GGA-PBE run on 10H-ZnS [P63mc], started as P63mc (form 1) finished: formation energy = -0.82 eV/atom [experiment: ZnS (phase not stated): formation enthalpy = -206 kJ/mol (298 K)]